Relaxed structures from a DFT study of interstitial H in BAs (F-43m)

They can include metastable forms and reference structures, such as a clean host or a free molecule. Learned potentials proposed many of the starting structures, and made any amorphous part.

A periodic cell (As108B108H, net moment 1 μB), relaxed in HSE06:
217
Lattice="0 14.3535 0 -14.3535 0 0 0 0 14.3535" pbc="T T T"
B -9.564 0 0
B -11.943 2.41 0.024
B -2.415 2.408 0.003
B -9.558 4.795 -0.001
B 0 4.789 0
B -11.945 11.939 0.003
As -8.37 1.198 1.195
As -3.593 1.201 1.195
As -10.746 3.607 1.199
As -5.98 3.592 1.194
As -1.196 3.592 1.196
As -13.155 5.984 1.195
As -8.365 5.989 1.194
As -3.587 5.984 1.194
As -10.761 8.374 1.194
As -5.975 8.378 1.193
As -1.193 8.375 1.193
As -13.153 10.761 1.195
As -8.369 10.766 1.194
As -3.581 10.773 1.191
As -10.762 13.157 1.196
As -5.979 13.16 1.193
As -1.184 13.17 1.183
As -13.118 1.236 1.263
B -7.174 0.002 2.391
B -2.383 0.009 2.382
B -9.561 2.398 2.393
B -4.786 2.396 2.392
B -0.003 2.408 2.414
B -11.956 4.792 2.393
B -7.173 4.789 2.39
B -2.391 4.788 2.391
B -14.351 7.179 2.391
B -9.564 7.18 2.39
B -4.781 7.182 2.389
B -11.958 9.568 2.392
B -7.172 9.573 2.389
B -2.387 9.575 2.387
B -14.344 11.971 2.382
B -9.566 11.962 2.391
B -4.778 11.966 2.387
B -11.945 14.35 2.414
As -10.752 1.201 3.597
As -5.979 1.199 3.587
As -1.196 1.201 3.592
As -13.152 3.601 3.597
As -8.367 3.593 3.589
As -3.587 3.591 3.587
As -10.761 5.986 3.589
As -5.977 5.985 3.586
As -1.194 5.984 3.587
As -13.154 8.374 3.587
As -8.368 8.377 3.586
As -3.584 8.378 3.584
As -10.762 10.766 3.587
As -5.975 10.769 3.584
As -1.191 10.773 3.58
As -13.153 13.158 3.592
As -8.369 13.159 3.587
As -3.581 13.162 3.58
B -14.351 0.003 4.784
B -9.56 0.002 4.788
B -4.78 0.003 4.78
B -11.957 2.396 4.786
B -7.174 2.396 4.784
B -2.392 2.396 4.785
B -14.351 4.793 4.788
B -9.566 4.788 4.783
B -4.782 4.788 4.782
B -11.958 7.18 4.784
B -7.173 7.18 4.782
B -2.39 7.182 4.781
B -14.35 9.573 4.78
B -9.565 9.571 4.782
B -4.781 9.573 4.78
B -11.958 11.961 4.785
B -7.172 11.964 4.781
B -2.387 11.966 4.778
As -13.154 1.199 5.98
As -8.368 1.199 5.981
As -3.588 1.199 5.979
As -10.761 3.592 5.981
As -5.979 3.592 5.978
As -1.194 3.592 5.979
As -13.154 5.985 5.981
As -8.37 5.984 5.979
As -3.586 5.985 5.977
As -10.761 8.375 5.978
As -5.977 8.376 5.977
As -1.193 8.378 5.975
As -13.154 10.766 5.979
As -8.368 10.767 5.977
As -3.584 10.769 5.975
As -10.761 13.159 5.979
As -5.975 13.16 5.975
As -1.193 13.16 5.978
B -11.959 0.002 7.175
B -7.171 0.002 7.171
B -2.391 0.002 7.174
B -14.352 2.395 7.175
B -9.567 2.394 7.176
B -4.785 2.396 7.173
B -11.959 4.786 7.176
B -7.175 4.787 7.175
B -2.391 4.789 7.173
B -14.351 7.182 7.171
B -9.566 7.178 7.175
B -4.782 7.18 7.173
B -11.958 9.569 7.173
B -7.173 9.571 7.173
B -2.39 9.573 7.171
B -14.351 11.962 7.174
B -9.564 11.963 7.173
B -4.781 11.964 7.171
As -10.764 1.197 8.372
As -5.982 1.199 8.368
As -1.195 1.198 8.37
As -13.156 3.59 8.372
As -8.372 3.591 8.372
As -3.589 3.593 8.367
As -10.763 5.981 8.372
As -5.979 5.984 8.369
As -1.194 5.989 8.364
As -13.154 8.372 8.368
As -8.37 8.374 8.369
As -3.586 8.377 8.368
As -10.761 10.765 8.367
As -5.977 10.767 8.368
As -1.194 10.766 8.369
As -13.155 13.158 8.37
As -8.365 13.159 8.364
As -3.587 13.159 8.369
B -9.558 0 9.558
B -4.788 0.002 9.56
B 0 0 9.564
B -11.964 2.39 9.572
B -7.177 2.394 9.567
B -2.393 2.398 9.561
B -9.569 4.784 9.569
B -4.784 4.788 9.565
B 0.001 4.795 9.558
B -11.959 7.177 9.567
B -7.175 7.178 9.566
B -2.391 7.18 9.564
B -14.351 9.565 9.56
B -9.566 9.57 9.565
B -4.782 9.571 9.565
B -11.956 11.96 9.561
B -7.173 11.963 9.564
B -2.391 11.962 9.565
As -1.2 3.607 10.746
As -10.746 13.154 10.746
As -13.164 1.19 10.768
As -8.372 1.197 10.763
As -3.597 1.201 10.752
As -10.767 3.586 10.767
As -5.981 3.592 10.761
As -13.156 5.981 10.763
As -8.372 5.981 10.763
As -3.589 5.986 10.76
As -10.761 8.372 10.761
As -5.979 8.375 10.761
As -1.194 8.374 10.761
As -13.152 10.756 10.752
As -8.367 10.765 10.76
As -3.587 10.766 10.762
As -5.98 13.159 10.761
As -1.196 13.157 10.761
B -0.025 2.41 11.943
B -0.003 11.939 11.945
B -11.943 14.329 11.943
B -2.415 14.35 11.945
B -7.175 0.002 11.958
B -9.572 2.39 11.963
B -4.786 2.396 11.957
B -11.964 4.781 11.963
B -7.177 4.786 11.959
B -2.393 4.792 11.955
B -14.352 7.178 11.958
B -9.567 7.177 11.959
B -4.785 7.18 11.957
B -11.957 9.567 11.957
B -7.174 9.569 11.957
B -2.392 9.568 11.957
B -9.561 11.96 11.955
B -4.786 11.961 11.957
As -1.263 1.236 13.117
As -13.118 13.09 13.117
As -10.768 1.19 13.163
As -5.98 1.199 13.154
As -13.164 3.585 13.163
As -8.372 3.59 13.156
As -3.597 3.601 13.152
As -10.764 5.981 13.156
As -5.982 5.985 13.154
As -1.195 5.984 13.155
As -13.154 8.373 13.154
As -8.368 8.372 13.154
As -3.588 8.374 13.154
As -10.752 10.756 13.152
As -5.979 10.766 13.154
As -1.196 10.761 13.152
As -8.37 13.158 13.155
As -3.593 13.158 13.152
H -13.459 0.895 13.458
B -14.192 0.162 14.191
B -4.78 9.573 14.35
B -2.383 11.971 14.344
B -4.784 0.003 14.35
B -7.175 2.395 14.351
B -4.788 4.793 14.351
B -11.959 7.178 14.351
B -7.171 7.182 14.351
B -2.391 7.179 14.351
B -14.351 9.569 14.35
B -9.56 9.565 14.351
B -7.174 11.962 14.351

A periodic cell (As108B108H, charge -1), relaxed in HSE06:
217
Lattice="0 14.3535 0 -14.3535 0 0 0 0 14.3535" pbc="T T T"
B -9.558 0.002 0.01
B 0 -0.001 0
B -11.956 2.394 0.007
B -7.175 2.391 0
B -2.392 2.392 0
B -14.351 4.79 0.007
B -9.568 4.784 0.001
B -4.785 4.782 0.001
B -11.961 7.177 0.001
B -2.39 7.187 0.01
B -0.001 9.57 0
B -11.964 11.961 0.001
As -13.158 1.196 1.197
As -8.372 1.195 1.196
As -3.59 1.194 1.192
As -10.764 3.59 1.201
As -5.981 3.588 1.195
As -1.196 3.587 1.197
As -13.156 5.981 1.201
As -8.373 5.979 1.196
As -3.587 5.978 1.196
As -10.766 8.373 1.196
As -5.981 8.37 1.193
As -1.196 8.373 1.196
As -13.158 10.765 1.195
As -8.375 10.764 1.193
As -3.591 10.76 1.188
As -10.767 13.158 1.196
As -5.985 13.155 1.188
As -1.198 13.155 1.192
B -11.965 -0.001 2.395
B -9.569 2.391 2.394
B -4.789 2.388 2.389
B -0.002 2.389 2.396
B -11.962 4.784 2.398
B -7.177 4.781 2.391
B -2.393 4.781 2.395
B -9.571 7.175 2.392
B -4.787 7.171 2.39
B -0.001 7.176 2.394
B -11.964 9.568 2.391
B -7.18 9.565 2.388
B -2.395 9.557 2.38
B -9.575 11.959 2.39
B -4.791 11.954 2.38
B -0.004 11.956 2.389
B -2.397 14.348 2.387
B -7.189 14.35 2.38
As -10.768 1.197 3.591
As -6.003 1.189 3.565
As -1.202 1.19 3.588
As -13.16 3.586 3.594
As -8.373 3.588 3.588
As -3.589 3.58 3.59
As -10.766 5.98 3.591
As -5.981 5.975 3.588
As -1.194 5.977 3.591
As -13.158 8.372 3.588
As -8.375 8.37 3.587
As -3.591 8.365 3.583
As -1.203 10.742 3.565
As -10.77 10.764 3.588
As -5.986 10.76 3.583
As -3.599 13.146 3.573
As -13.165 13.156 3.59
As -8.381 13.155 3.583
B -2.399 11.919 4.743
B -4.826 14.346 4.743
B -11.965 2.388 4.791
B -7.18 2.388 4.779
B -2.402 2.374 4.787
B -9.568 4.782 4.784
B -4.784 4.778 4.784
B -0.004 4.781 4.791
B -11.964 7.178 4.784
B -7.179 7.171 4.782
B -2.394 7.171 4.784
B -9.575 9.567 4.782
B -4.791 9.557 4.777
B -0.004 9.565 4.779
B -11.967 11.961 4.784
B -7.189 11.954 4.777
B -0.018 14.343 4.787
B -9.574 14.352 4.784
As -3.641 1.162 5.928
As -1.23 13.105 5.928
As -13.172 1.194 5.985
As -8.376 1.194 5.978
As -10.763 3.594 5.984
As -5.979 3.58 5.98
As -1.197 3.573 5.985
As -13.151 5.982 5.984
As -8.372 5.978 5.982
As -3.586 5.972 5.983
As -10.767 8.373 5.982
As -5.985 8.365 5.978
As -1.198 8.369 5.978
As -13.165 10.766 5.98
As -8.381 10.76 5.978
As -3.599 10.75 5.969
As -5.995 13.146 5.969
As -10.773 13.159 5.983
B -2.576 14.169 6.993
B -11.969 0.003 7.18
B -9.569 2.392 7.176
B -4.781 2.374 7.166
B -14.29 2.455 7.17
B -11.917 4.828 7.18
B -7.174 4.781 7.176
B -2.389 4.777 7.18
B -9.558 7.187 7.179
B -4.785 7.171 7.175
B 0 7.176 7.176
B -11.965 9.571 7.176
B -7.189 9.557 7.173
B -2.397 9.564 7.171
B -4.826 11.919 7.169
B -9.574 11.96 7.175
B -0.018 11.964 7.166
B -7.182 14.348 7.171
H -1.899 0.494 7.671
As -3.641 13.105 8.339
As -10.764 1.199 8.375
As -5.98 1.19 8.366
As -13.11 3.636 8.367
As -8.371 3.587 8.373
As -3.584 3.573 8.371
As -10.742 6.003 8.374
As -5.978 5.977 8.374
As -1.193 5.981 8.375
As -13.158 8.374 8.373
As -8.372 8.373 8.372
As -3.59 8.369 8.371
As -6.003 10.742 8.366
As -10.768 10.768 8.374
As -1.202 10.765 8.366
As -13.172 13.162 8.371
As -8.376 13.155 8.371
As -0.771 1.62 8.797
B -9.569 -0.001 9.569
B -11.95 2.398 9.575
B -7.173 2.389 9.566
B -2.399 2.455 9.631
B -14.347 4.796 9.575
B -9.561 4.79 9.571
B -4.777 4.781 9.565
B -11.956 7.184 9.571
B -7.175 7.176 9.567
B -2.392 7.176 9.569
B -9.569 9.57 9.567
B -4.789 9.565 9.565
B -0.002 9.573 9.566
B -11.965 11.968 9.565
B -7.18 11.956 9.565
B -2.402 11.964 9.551
B -14.291 14.347 9.631
B -4.781 14.343 9.551
As -13.11 1.191 10.812
As -8.371 1.196 10.764
As -3.584 1.194 10.75
As -10.756 3.591 10.767
As -5.974 3.586 10.762
As -1.201 3.636 10.812
As -13.155 5.989 10.767
As -8.367 5.981 10.766
As -3.584 5.982 10.771
As -10.764 8.378 10.766
As -5.981 8.372 10.764
As -1.196 8.374 10.764
As -13.16 10.771 10.762
As -8.373 10.765 10.764
As -3.589 10.766 10.757
As -10.763 13.161 10.771
As -5.979 13.156 10.757
As -1.197 13.162 10.75
B -11.917 0.003 12.005
B -7.174 -0.001 11.958
B -2.389 0.003 11.953
B -14.348 2.398 11.972
B -9.561 2.394 11.966
B -4.777 2.388 11.957
B -11.96 4.786 11.962
B -7.171 4.784 11.96
B -2.389 4.828 12.005
B -14.351 7.184 11.966
B -9.568 7.177 11.961
B -4.785 7.178 11.958
B -11.962 9.574 11.96
B -7.177 9.568 11.958
B -2.393 9.571 11.958
B -9.568 11.961 11.958
B -4.784 11.961 11.955
B -0.004 11.968 11.957
As -3.586 13.159 13.149
As -10.742 1.198 13.18
As -5.978 1.197 13.154
As -1.193 1.199 13.158
As -13.155 3.591 13.166
As -8.367 3.59 13.158
As -3.584 3.594 13.159
As -10.764 5.981 13.158
As -5.977 5.98 13.156
As -1.194 6.003 13.18
As -13.156 8.378 13.158
As -8.373 8.373 13.156
As -3.587 8.373 13.155
As -10.766 10.768 13.156
As -5.981 10.764 13.152
As -1.194 10.768 13.154
As -13.151 13.161 13.159
As -8.372 13.158 13.155
B -4.787 9.567 14.347
B -7.179 11.959 14.347
B -2.394 11.96 14.348
B -4.785 14.352 14.348
B -7.177 7.175 14.351
B -9.571 9.569 14.351
